Calculated properties

freestanding (111)-oriented HfO2 thin film 5 cation layers thick, cut from the ferroelectric orthorhombic Pca2_1 phase, polar c axis, +1.5% in-plane biaxial strain, unpassivated; r²SCAN+rVV10 (remark: not checked against measurements); in-plane stress along the 7.21 Å cell edge in the bulk crystal at the same strain (tensile positive) 5.54 GPa; in-plane normal stress of the equally strained bulk transverse to the 7.21 Å lattice vector (positive in tension) 5.96 GPa; magnitude of the in-plane shear stress along the 7.21 Å cell edge in the bulk crystal at the same strain 0.56 GPa